First-principles data

Task: estimate the vdW-DF result for ZrPdSn(10-10) surface [#194] (12.1 Å slab).
Answer: density of electronic states g(E) within roughly 0.2 eV on either side of the Fermi level 0.765 states/eV per atom

Task: estimate the DFT-LDA result for a (0001)-oriented film of Mg4PdZn2 (ca. 7 Å thick, in the ordered crystal's own setting).
Answer: density of electronic states g(E) within roughly 0.2 eV on either side of the Fermi level 0.433 states/eV per atom